{"formula": "benitoite-type BaSi4O9", "case": "Be dopant on a Si site (4-fold site), 1 out of 8", "xc": "r2SCAN+rVV10", "net spin magnetisation per cell [μ_B]": 2, "largest atomic spin magnetic moment [μ_B]": 0.656}
{"formula": "strontium orthostannate", "sg": "No. 64", "case": "Bi dopant on a Sn site, 1 out of 4", "xc": "WC", "net spin magnetisation per cell [μ_B]": 0.980, "largest atomic spin magnetic moment [μ_B]": 0.189}
{"formula": "CuGa5Te8", "sg": "P-42m", "case": "neutral Ga vacancy (site 2 of 2), 28-atom cell, from the pure elements", "xc": "MACE-MPA-0 (machine-learned potential)", "formation energy E_f [eV]": 2.02}
{"formula": "TiTaSi2 (11-20) surface", "sg": "No. 166", "case": "3.6 Å thick", "xc": "BLYP", "DOS within ~0.2 eV of E_F [states/eV per atom]": 0.660}
{"formula": "Al5NiTaTi", "sg": "No. 123", "xc": "PBEsol+DMFT", "largest lasting magnetic moment of any d shell in the paramagnetic regime [μ_B]": 0.418, "largest instantaneous d-shell magnetic moment [μ_B]": 1.692}
{"formula": "AuCu2La", "sg": "No. 63", "xc": "HSEsol", "volume [Å³ per atom]": 19.9}
{"formula": "Cu3Pd2Ba", "sg": "No. 191", "case": "neutral Ba self-interstitial, pure-element reservoirs, 36-atom supercell", "xc": "SG4", "remark": "doubtful: it includes the strain energy of another functional's geometry", "formation energy E_f [eV]": 1.45}
{"formula": "SnPb4SSe4 (100) surface", "sg": "No. 87", "case": "19.1 Å thick", "xc": "LDA", "E_vac − E_VBM [eV]": 4.79}